DFT results

According to r2SCAN, the complex formed by aluminum at the silicon position and vanadium at the silicon position in 4H-SiC (in its lowest form at each charge) (remark: not checked against measurements) has a lowest principal value of the force dipole tensor at defect charge q = 0 (positive when it dilates the crystal) of 4.6 eV, an intermediate principal elastic dipole component, charge 0 (sign convention: positive = expansive) of 9.1 eV and a P1 in the 0 charge state (elastic dipole principal values ordered P1 ≥ P2 ≥ P3, positive for dilatation of the crystal) of 9.8 eV.
According to HSE06, the yttrium-hydrogen pair (Y_Zr–H_i) in ordered Hf0.5Zr0.5O2 (Pc, #7) (an ordered alloy, in its lowest form at each charge) (remark: not checked against measurements) has a lowest principal elastic dipole moment at charge -2 and EF = Ev (positive sign: defect expands the lattice) of 4.2 eV, an intermediate principal double-force moment of the defect (elastic dipole, positive = expansive), charge -2, Fermi level at the top of the valence band of 11.3 eV and an elastic dipole tensor, max. principal value (q = -2, EF at VBM, > 0 for expansion) of 22.2 eV.
At the r2SCAN level, Al on Hf's site next to Sn on Hf's site in monoclinic HfO2 (P21/c) (in its lowest form at each charge) (remark: not checked against measurements) shows a lowest principal elastic dipole moment at charge -1 and EF = Ev (positive sign: defect expands the lattice) of -15.2 eV, an intermediate principal double-force moment of the defect (elastic dipole, positive = expansive), charge -1, Fermi level at the top of the valence band of -4.9 eV and an elastic dipole tensor, max. principal value (q = -1, EF at VBM, > 0 for expansion) of 2.9 eV.
At the HSE06 level, B on Mg's site next to Ti on Mg's site in MgO (Fm-3m) (in its lowest form at each charge) (remark: the supercell may bias an open shell's anisotropy; not checked against measurements) shows a lowest principal elastic dipole moment at charge +1 and EF = Ev (positive sign: defect expands the lattice) of 3.6 eV, an intermediate principal double-force moment of the defect (elastic dipole, positive = expansive), charge +1, Fermi level at the top of the valence band of 7.2 eV and an elastic dipole tensor, max. principal value (q = +1, EF at VBM, > 0 for expansion) of 10.3 eV.
At the HSE06 level, the calcium-tantalum pair (Ca_Zr–Ta_Zr) in monoclinic ZrO2 (in its lowest form at each charge) (remark: not checked against measurements) shows a lowest principal elastic dipole moment at charge -1 and EF = Ev (positive sign: defect expands the lattice) of 1.8 eV, an intermediate principal double-force moment of the defect (elastic dipole, positive = expansive), charge -1, Fermi level at the top of the valence band of 3.2 eV and an elastic dipole tensor, max. principal value (q = -1, EF at VBM, > 0 for expansion) of 8.6 eV.
At the HSE06 level, vanadium at the germanium position in rutile GeO2 (P42/mnm, #136) (in its lowest form at each charge) (remark: the supercell may bias an open shell's anisotropy; not checked against measurements) shows a lowest principal value of the force dipole tensor at defect charge q = 0 (positive when it dilates the crystal) of 0.6 eV, an intermediate principal elastic dipole component, charge 0 (sign convention: positive = expansive) of 2.0 eV and a P1 in the 0 charge state (elastic dipole principal values ordered P1 ≥ P2 ≥ P3, positive for dilatation of the crystal) of 4.5 eV.
According to r2SCAN, the lithium-yttrium pair (Li_Al–Y_Al) in wurtzite AlN (in its lowest form at each charge) (remark: not checked against measurements) has a lowest principal elastic dipole moment at charge -1 and EF = Ev (positive sign: defect expands the lattice) of 2.8 eV, an intermediate principal double-force moment of the defect (elastic dipole, positive = expansive), charge -1, Fermi level at the top of the valence band of 27.3 eV and an elastic dipole tensor, max. principal value (q = -1, EF at VBM, > 0 for expansion) of 28.8 eV.
At the HSE06 level, Hf on Ga's site in zinc-blende GaAs (F-43m) (in its lowest form at each charge) shows a lowest principal value of the force dipole tensor at defect charge q = 0 (positive when it dilates the crystal) of 4.8 eV, an intermediate principal elastic dipole component, charge 0 (sign convention: positive = expansive) of 4.8 eV and a P1 in the 0 charge state (elastic dipole principal values ordered P1 ≥ P2 ≥ P3, positive for dilatation of the crystal) of 7.3 eV.
According to r2SCAN, Ag on Zn's site next to N on O's site in wurtzite ZnO (P63mc) (in its lowest form at each charge) (remark: not checked against measurements) has a lowest principal elastic dipole moment at charge -1 and EF = Ev (positive sign: defect expands the lattice) of 4.9 eV, an intermediate principal double-force moment of the defect (elastic dipole, positive = expansive), charge -1, Fermi level at the top of the valence band of 7.3 eV and an elastic dipole tensor, max. principal value (q = -1, EF at VBM, > 0 for expansion) of 7.3 eV.
According to HSE06, the antimony-tellurium pair (Sb_Si–Te_Si) in diamond cubic Si (in its lowest form at each charge) has a lowest principal elastic dipole moment at charge +1 and EF = Ev (positive sign: defect expands the lattice) of 12.4 eV, an intermediate principal double-force moment of the defect (elastic dipole, positive = expansive), charge +1, Fermi level at the top of the valence band of 12.4 eV and an elastic dipole tensor, max. principal value (q = +1, EF at VBM, > 0 for expansion) of 18.4 eV.
At the r2SCAN level, N on O's site next to Sb on Sn's site in rutile SnO2 (P42/mnm) (in its lowest form at each charge) (remark: the supercell may bias an open shell's anisotropy; not checked against measurements) shows a lowest principal elastic dipole moment at charge +1 and EF = Ev (positive sign: defect expands the lattice) of -3.6 eV, an intermediate principal double-force moment of the defect (elastic dipole, positive = expansive), charge +1, Fermi level at the top of the valence band of 0.3 eV and an elastic dipole tensor, max. principal value (q = +1, EF at VBM, > 0 for expansion) of 3.4 eV.
According to r2SCAN, the gallium-nitrogen pair (Ga_Si–N_O) in α-quartz SiO2 (P3221, #154) (in its lowest form at each charge) (remark: the supercell may bias an open shell's anisotropy; not checked against measurements) has a lowest principal value of the force dipole tensor at defect charge q = 0 (positive when it dilates the crystal) of 0.0 eV, an intermediate principal elastic dipole component, charge 0 (sign convention: positive = expansive) of 2.5 eV and a P1 in the 0 charge state (elastic dipole principal values ordered P1 ≥ P2 ≥ P3, positive for dilatation of the crystal) of 6.8 eV.